crystal, theory, remark, result, observed
amorphous P0.5Zr0.5O1.37N0.59 on 4H-SiC, r²SCAN with hybrid band edges, a learned potential made the glass, hole injection barrier 1.22 eV, -
amorphous Ga₂O₃/GaN insulator-semiconductor interface, r²SCAN with hybrid band edges, a learned potential made the glass, hole injection barrier 1.08 eV, "the interface of GaN with Ga2O3: valence band offset 0.9 eV (GaN's edge is the higher, anodic oxidation, P-F plot)"
MgTa on amorphous SiO2, r²SCAN with HSE06 band edges, a learned potential made the glass; doubtful, φ_Bp 5.88 eV, -
monolayer BiOCl on Pb(111), r²SCAN+rVV10 with HSE06 band edges, "this method failed a lab check: a barrier's change between two contacts, against spectra", φ_Bp 3.86 eV, -
Y₃Ir/amorphous Al₂O₃ gate stack, r²SCAN with HSE06 band edges, a learned potential made the glass; doubtful, φ_Bp 4.95 eV, -
Ba/amorphous ZrO₂ gate stack, r²SCAN with HSE06 band edges, a learned potential made the glass; doubtful, φ_Bp 4.32 eV, -
amorphous Si₀.₅Y₀.₅O₁.₅N₀.₁₇/4H-SiC insulator-semiconductor interface, r²SCAN with hybrid band edges, a learned potential made the glass, hole injection barrier 1.76 eV, -
amorphous Al₀.₇B₀.₃N/GaN insulator-semiconductor interface, r²SCAN with hybrid band edges, a learned potential made the glass, hole injection barrier -0.141 eV, -
Pt₃Y/amorphous HfSiO₄ gate stack, r²SCAN with HSE06 band edges, a learned potential made the glass; doubtful, φ_Bp 4.29 eV, -
amorphous Si₀.₇Lu₀.₃O₁.₁₃N₀.₄₈/4H-SiC insulator-semiconductor interface, r²SCAN with hybrid band edges, a learned potential made the glass, hole injection barrier 1.30 eV, -
amorphous La₀.₈Sc₀.₂O₁.₅/4H-SiC insulator-semiconductor interface, r²SCAN with hybrid band edges, a learned potential made the glass, hole injection barrier 1.91 eV, -
Pt3Ca on amorphous SiO2, r²SCAN with HSE06 band edges, a learned potential made the glass; doubtful, φ_Bp 5.77 eV, -
face-centered cubic Al(110) contact to orthorhombic CsPbBr₃(010), r²SCAN+rVV10 with HSE06 band edges, this method failed a lab check: a barrier's change between two metals on one substrate, φ_Bp 1.11 eV, -
amorphous Ba₂Y₂O₅/4H-SiC insulator-semiconductor interface, r²SCAN with hybrid band edges, a learned potential made the glass, hole injection barrier 1.88 eV, -
BeHf on amorphous Al2O3, r²SCAN with HSE06 band edges, a learned potential made the glass; doubtful, φ_Bp 4.78 eV, -
Mg₃Au/amorphous ZrO₂ gate stack, r²SCAN with HSE06 band edges, a learned potential made the glass; doubtful, φ_Bp 4.34 eV, -
amorphous La₀.₇Sr₀.₃O₁.₃₅/GaN insulator-semiconductor interface, r²SCAN with hybrid band edges, a learned potential made the glass, hole injection barrier 0.0380 eV, -
Al₃Ba/amorphous Al₂O₃ gate stack, r²SCAN with HSE06 band edges, a learned potential made the glass; doubtful, φ_Bp 5.05 eV, -
PdPt/amorphous ZrO₂ gate stack, r²SCAN with HSE06 band edges, a learned potential made the glass; doubtful, φ_Bp 2.91 eV, -
Mg₃Au/amorphous Al₂O₃ gate stack, r²SCAN with HSE06 band edges, a learned potential made the glass; doubtful, φ_Bp 4.93 eV, -
amorphous Si0.6Y0.4O1.31N0.33 on 4H-SiC, r²SCAN with hybrid band edges, a learned potential made the glass, hole injection barrier 1.44 eV, -
amorphous Mg₀.₅Si₀.₅O₀.₉₁N₀.₃₉/4H-SiC insulator-semiconductor interface, r²SCAN with hybrid band edges, a learned potential made the glass, hole injection barrier 1.11 eV, -
Al₃Cd/amorphous Al₂O₃ gate stack, r²SCAN with HSE06 band edges, a learned potential made the glass; doubtful, φ_Bp 4.76 eV, -
amorphous SrTiO₃/4H-SiC insulator-semiconductor interface, r²SCAN with hybrid band edges, a learned potential made the glass, hole injection barrier 2.59 eV, -
AlMg/amorphous Al₂O₃ gate stack, r²SCAN with HSE06 band edges, a learned potential made the glass; doubtful, φ_Bp 4.88 eV, -
Ir3Au on amorphous HfSiO4, r²SCAN with HSE06 band edges, a learned potential made the glass; doubtful, φ_Bp 3.81 eV, -
amorphous La₀.₆Al₀.₄O₀.₉₁N₀.₃₉/4H-SiC insulator-semiconductor interface, r²SCAN with hybrid band edges, a learned potential made the glass, hole injection barrier 0.475 eV, -
IrV/amorphous Al₂O₃ gate stack, r²SCAN with HSE06 band edges, a learned potential made the glass; doubtful, φ_Bp 4.13 eV, -
amorphous Be₂La₂O₅/4H-SiC insulator-semiconductor interface, r²SCAN with hybrid band edges, a learned potential made the glass, hole injection barrier 2.01 eV, -
HfZr/amorphous Al₂O₃ gate stack, r²SCAN with HSE06 band edges, a learned potential made the glass; doubtful, φ_Bp 4.67 eV, -
amorphous BaTiO3 on 4H-SiC, r²SCAN with hybrid band edges, a learned potential made the glass, hole injection barrier 2.36 eV, -
amorphous Si0.8B0.2O1.9 on GaN, r²SCAN with hybrid band edges, a learned potential made the glass, hole injection barrier 2.76 eV, -